compound; case; theory; lowest optical phonon at the zone centre (negative if imaginary) [cm⁻¹]
Ga2TeSe; sheet, +1% uniaxial strain in its plane, at right angles to a shortest lattice vector; GGA-PBEsol; 47.65